DFT results

Crystal  Symmetry  Method  Heat of formation [eV per atom]
Ag2CoV2Se6  C2/m, no. 12  DFT-r2SCAN  -0.53
Pt2AgSn  P4/mmm, no. 123  DFT-r2SCAN  -0.25
Ba2Ca3Pt2  C2/m, no. 12  DFT-r2SCAN  -0.63
CaGeF4  Amm2, no. 38  DFT-r2SCAN  -3.11
LaMnRu  Imma, no. 74  DFT-r2SCAN  -0.16
Tb2RuOsP2O2  P-4m2  DFT-r2SCAN  -2.18
MgPt6Al5  C2/m, no. 12  DFT-r2SCAN  -1.00
Ti4W2C3As3  C2/c, no. 15  DFT-r2SCAN  -0.76
Ca3AtO6  R-3, no. 148  DFT-r2SCAN  -2.19
SrZnAl3  Cmcm, no. 63  DFT-r2SCAN  -0.32
Ti2IrGa  F-43m, no. 216  DFT-r2SCAN  -0.71
La2MgRuC  P4/mmm, no. 123  DFT-r2SCAN  -0.23
MgIn  I41/amd  DFT-r2SCAN  -0.12
ordered LiHg0.5Cd0.5I3  R3, no. 146  r2SCAN+rVV10  -0.83
Ba12MgIn7  R-3  DFT-r2SCAN  -0.37
CuCoF5  Immm, no. 71  r2SCAN+U  -1.93
NbV5Ru4  P4/mmm  DFT-r2SCAN  -0.27
PbGa2Br2Cl2  C2/m  r2SCAN+rVV10  -0.85
PdAuIn  I4mm  DFT-r2SCAN  -0.36
Hf2IrAl3  P63/mmc, no. 194  DFT-r2SCAN  -0.79
ZrTi3Nb3  P21/m, no. 11  DFT-r2SCAN  0.08
EuMnNH2  P4/mmm, no. 123  DFT-r2SCAN  -0.70
Zr6Cu5Ga  Immm, no. 71  DFT-r2SCAN  -0.19
Sc5Mg4Cu  P4/mmm, no. 123  DFT-r2SCAN  -0.07